{"compound": "Cu3Ba2S5", "space_group": "Cmmm", "system": "+3% biaxial strain in the (001) plane", "method": "r2SCAN", "lowest optical phonon at the zone centre (negative if imaginary) [cm⁻¹]": -51.01}
{"compound": "1T-VSe2", "system": "+2% uniaxial strain along [0001]", "method": "MGGAC", "density of states within about 0.2 eV of the Fermi level [states/eV per atom]": 0.517, "mean Fermi velocity [10⁵ m/s]": 1.937, "spin polarisation near the Fermi level [%]": 84.88, "largest spin moment on one atom [μB]": 1.383}
{"compound": "Ta2Si", "space_group": "I4/mcm", "system": "-2.4% biaxial strain in the (110) plane", "method": "PET-OMAD-S (machine-learned potential)", "volume [Å³/atom]": 15.3}
{"compound": "Ti2In2O7", "space_group": "C2/m", "system": "-1% biaxial strain in the (001) plane", "method": "CAM-B3LYP+SOC", "calculated band gap [eV]": 8.01}
{"compound": "BaCN2", "space_group": "R-3m", "system": "-1% biaxial strain in the (0001) plane", "method": "HSE06", "calculated smallest direct gap [eV]": 5.021, "energy relative to the unstrained cell [meV/atom]": 1.103, "mean in-plane stress, positive in tension [GPa]": -0.748}
{"compound": "ordered CuSn0.5Si0.5O3", "space_group": "Pmm2", "system": "+0.75% shear strain between [100] and [010]", "method": "N12", "remark": "not the ground state", "largest spin moment on one atom [μB]": 0.578, "energy relative to the unstrained cell [meV/atom]": 0.056, "shear stress [GPa]": 0.172}
{"compound": "Mg3Ga3Si2TaO14", "space_group": "P321", "method": "SevenNet-0 (machine-learned potential)", "remark": "without LO-TO splitting", "top optical phonon [cm-1]": 993}
{"compound": "Ca3SeC3", "space_group": "P-6m2", "system": "-1.5% uniaxial strain along [0001]", "method": "PBEsol", "volume [Å³/atom]": 18.3}
{"compound": "Cl3F", "space_group": "Cmc21", "method": "rVV10", "remark": "without LO-TO splitting", "top optical phonon [cm-1]": 498}
{"compound": "ordered Mg0.5Hg0.5Te", "space_group": "P3m1", "system": "at 3 GPa", "method": "r2SCAN", "volume [Å³/atom]": 32.4}
{"compound": "AgAuIn4", "space_group": "P4/mmm", "method": "r2SCAN", "calculated band gap [eV]": 0.00}
{"compound": "WAl2O6", "space_group": "P-31m", "method": "SCAN", "calculated smallest direct gap [eV]": 3.239}
{"compound": "TiW2", "space_group": "I4/mmm", "method": "r2SCAN+rVV10", "density of states within about 0.2 eV of the Fermi level [states/eV per atom]": 0.943, "mean Fermi velocity [10⁵ m/s]": 4.358, "Drude plasma energy (mean over directions) [eV]": 6.206, "Drude plasma energy (in the basal plane) [eV]": 6.911, "Drude plasma energy (along c) [eV]": 4.476, "resistivity times mean free path, ρλ (mean over directions) [10⁻¹⁶ Ω m²]": 6.862}
{"compound": "Ti4RuPd", "space_group": "P4/mmm", "system": "-2% biaxial strain in the (001) plane", "method": "r2SCAN", "lattice constant a [Å]": 3.017, "lattice constant c [Å]": 10.04, "density [g/cm³]": 7.248, "mean distance to the nearest neighbour [Å]": 2.677, "shortest distance from Ru to its first shell of neighbours [Å]": 2.631, "longest distance from Ru to its first shell of neighbours [Å]": 2.631}
{"compound": "Ti4ZrN4", "space_group": "I4/m", "system": "-1.5% biaxial strain in the (001) plane", "method": "r2SCAN-L", "density of states within about 0.2 eV of the Fermi level [states/eV per atom]": 0.507}
{"compound": "AlRh2W", "space_group": "I4/mmm", "method": "PBEsol", "bulk modulus [GPa]": 260}